Calculated properties

When Al2 C3 Ta3 Ti2 (No. 166) is calculated with r²SCAN, the formation energy per atom is -0.71 eV atom⁻¹.